Within r2SCAN+D3(BJ), YSc2H3I6 (Cm) is found to have a hole mass (harmonic mean over directions) of 1.249 m_e, a shear modulus (Hill average) of 15.80 GPa, a Young's modulus (Hill average) of 39.82 GPa, an energy of mixing from ScHI2 and YHI2 in the R3m structure of 8.185 meV/atom and a Poisson's ratio (Hill average) of 0.260. Within HLE17, ordered Na2Cd0.5Hg0.5SnSe4 (P-42m) is found to have a hole mass (harmonic mean over directions) of 0.916 m_e. La4H8BrCl3 (Pm) was studied in BEEF-vdW, where its hole mass (harmonic mean over directions) equals 0.666 m_e and its energy of mixing from LaH2Br and LaH2Cl in the R-3m structure equals 0.652 meV/atom. ordered Rb0.5Li0.5Br (Immm) was studied in vdW-DF3-opt2, where its hole mass (harmonic mean over directions) equals 1.270 m_e.